Simulation summary

1. monolayer AgScP2S6 with a CuInP2S6-type structure, relaxed from a polar start, dipole up: r2SCAN+rVV10 (remark: not checked against measurements; it has no polar well) shortest Ag–S bond length for 6-coordinate Ag 2.78 Å, longest Ag-S distance for 6-coordinate Ag 2.79 Å, shortest Sc–S bond length for 6-coordinate Sc 2.60 Å, longest Sc-S distance for 6-coordinate Sc 2.61 Å
2. dissociation of adsorbed Al(CH3)2Cl into adsorbed Al(CH3)2 and Cl on the F-covered, Al-terminated Al3Ti(110) surface (15.0 F nm⁻²), cell cross-section 1.4 nm^2: harmonic transition-state theory on optB88-vdW//rev-vdW-DF2 (remark: the same calculation in rev-vdW-DF2 missed its lab check on clean surfaces' barriers; the layer has a lower arrangement that the search missed; the surface itself rearranges; the layer rearranges into a higher form than its reference, and a lower one may exist; may include a further rebuilding of the surface; any barrier to entering the layer is left out; only an estimate, as no saddle converged; may be too fast, as any rise to the separated fragments isn't counted) log₁₀ of the reaction probability per gas-surface collision at 300 °C, without blocking by the layer 0.0
3. tetragonal PbTiO3 (P4mm), Be on Ti's site: HSE06 hybrid DFT (remark: the host's gap is unsure) trap level Et − Ev (0/2-) 0.53 eV, trap depth Ec − Et (0/2-) 2.59 eV
4. amorphous In-Ga-Zn-O (In:Ga:Zn = 1:4:1), O atom (bonded to 1 In and 2 Ga; 3.72 Å from the defect) at an O vacancy holding one H (charge +1; as H on metal; the missing O was bonded to 1 In and 3 Ga; nearest metals Ga at 1.9 Å, Ga at 2.1 Å, Ga at 2.5 Å, In at 2.5 Å and Ga at 3.2 Å): HSE06 on r2SCAN geometries (remark: such values missed their lab check; a learned potential made the glass; the sign means little, as η is near 1) NQCC C_Q for ¹⁷O -6.19 MHz
5. solid Al2Co(acac)4(OiPr)4, molecular crystal in the C2/c structure, primitive cell of 2 formula units: r2SCAN+rVV10//rev-vdW-DF2 (remark: the same calculation in rev-vdW-DF2 missed its lab check on differences between like compounds) energy of sublimation in the static-lattice approximation 199.2 kJ mol⁻¹, estimated sublimation enthalpy ΔH_sub at 298 K (static ΔE_sub − 2RT) 194.3 kJ mol⁻¹
6. A-La2O3, pair made of Al incorporated on the La sublattice and N incorporated on the O sublattice, q = -1, 4-fold coordinated O site, host O–La bond lengths 2.37–2.45 Å: r2SCAN meta-GGA QTAIM charge of a single O atom 3.6 Å away from the defect centre -1.37 e, mean QTAIM charge q(La) of 2 atoms 3.8 Å from the centre of the defect 2.08 e, QTAIM charge of a single La atom 3.9 Å away from the defect centre 2.10 e, QTAIM charge of a single O atom 4.1 Å away from the defect centre -1.44 e, QTAIM charge of a single O atom 4.3 Å away from the defect centre -1.41 e, mean QTAIM charge q(La) of 2 atoms 5.7 Å from the centre of the defect 2.08 e
7. low-cristobalite SiO2(101) carrying 4.9 single (Q³) SiOH groups per 100 Å², reaction O-In(acac)2* + H2O → O-In(OH)(acac)* + Hacac (co-reactant's ligand exchange; following O-H* + In(acac)3 → O-In(acac)2* + Hacac; the grafted In is bonded to one O and one OH of the surface), slab area 1.63 nm² per cell: r2SCAN+rVV10 highest occupied level of the slab relative to the vacuum level before the reaction -6.12 eV, energy of the slab's lowest unoccupied state relative to the vacuum level before reaction -2.42 eV, Δμz per cell at the TS relative to the surface before reaction (z along the outward normal) 0.44 e Å, Hirshfeld charge on the reacting In atom in the transition state 0.66 e
8. bare Rh(111), N atom (bonded to H and 2 C, and to Rh of the surface) of intact adsorbed HNEt2, coverage 1.01 per nm²: PBEsol ΔSCF on r2SCAN+rVV10 geometries (remark: not checked against measurements) core-level N 1s binding-energy shift (relative to N bonded to H and 2 C in gaseous HNEt2, after adding the adsorbate-free surface's work function) 0.40 eV
9. near-interface C dangling bond (three C–Si back bonds) in polar-face 4H-SiC/SiO2 after S addition, 4H-SiC(000-1) C-face/SiO2, interface no. 2, 0.9 Å on the semiconductor side: r2SCAN meta-GGA (remark: one site in one model; shallow levels aren't counted; a lower structure may be missing; its depth differs with its charge) lowest-formation-energy charge state with the Fermi level at the valence band edge of 4H-SiC 1 e, stable charge state at the CBM of 4H-SiC -1 e
10. InP (F-43m), Li_i at the 90° In-core Shockley partial, Burgers vector 1/6⟨112⟩, line along ⟨110⟩, glide plane (111), core structure: glide set, with the double-period reconstruction, one defect per 16.7 Å of line: HSE06 on r2SCAN geometries (remark: the same calculation in r2SCAN missed its lab check in Si; includes the potential of a charged line, which depends on the cell) Eb to the dislocation (Eb > 0 attractive), EF − E_VBM = 0.82 eV 0.37 eV, Eb to the dislocation (Eb > 0 attractive), EF − E_VBM = 1.35 eV 0.37 eV
11. clausthalite (PbSe), interstitial W: HSE06 hybrid DFT (remark: a lower state may be missing; this method missed its lab check on levels) PL band width W(300 K) for hole capture by the +3 state 0.26 eV
12. gas-phase dissociative electron attachment e⁻ + AlCl2(iPr-amd) → AlCl(iPr-amd) + Cl⁻, iPr-amd: N,N'-diisopropylacetamidinato: r2SCAN-D4//ωB97X-D3(BJ) (remark: not checked against measurements) thermochemical onset at 0 K 1.72 eV
13. aqueous oxidation of the Si-Si bond of SiF3-SiH2CH3 (a cluster model of carbon-doped silicon) by H2O2, explicit solvation by 3 extra waters, 1 molar etchant, oxidation in more than one elementary step: PBE0-D3(BJ)/SMD//B3LYP-D4 (remark: this method missed its lab check) G(reactant complex) − G(separated reactants) at 25 °C 31.7 kJ mol⁻¹, Gibbs energy of the addition intermediate at 25 °C measured from the isolated reactants 36.5 kJ mol⁻¹, Gibbs energy at 25 °C of the second activated complex (formation of Si–O, scission of Si–Si and O–O, transfer of hydrogen) taking the separated reactants as zero 57.5 kJ mol⁻¹, product-complex free energy at 25 °C, referenced to the free reactants -511.7 kJ mol⁻¹
14. zircon (ZrSiO4), pair made of La incorporated on the Zr sublattice and an O vacancy, most stable geometry for each charge state: r2SCAN meta-GGA (remark: not checked against measurements) algebraically smallest eigenvalue of Pij, the elastic dipole tensor, in the +1 charge state with EF at the valence-band edge (positive if the crystal expands) 15.1 eV, P2 (principal elastic dipole components ordered P1 ≤ P2 ≤ P3, positive = expansive), q = +1, EF = E_VBM 15.8 eV, largest principal value of the elastic dipole tensor in charge state +1 with the Fermi level at the VBM (positive for lattice expansion) 28.5 eV
15. m-ZrO2, Fe incorporated on the Zr sublattice, charge -2, spin 2, about C1 symmetry, nucleus: O with 3 Zr at 2.10 to 2.18 Å, 2.47 Å from the atom with the most spin: DD-PBE0 on HSE06 geometries isotropic hyperfine parameter a for ¹⁷O -4.83 MHz, anisotropic ¹⁷O hyperfine coupling constant b (A∥ = a + 2b) -1.33 MHz, ¹⁷O quadrupolar coupling constant CQ 1.30 MHz, local spin population from Voronoi analysis 0.023 electrons
16. reaction CH3OH* → CH3* + OH* on Ir(211) precovered with 1.6 (MeCp) per nm², cell cross-section 1.82 nm^2: r2SCAN+rVV10//rev-vdW-DF2 (remark: the same calculation in rev-vdW-DF2 missed its lab check on clean surfaces' barriers; a lower path, on which other bonds change too, may exist; the clean surface's cell may differ in width) transition-state destabilisation relative to the clean surface, both energies referenced to the gas (positive = less stable) 0.08 eV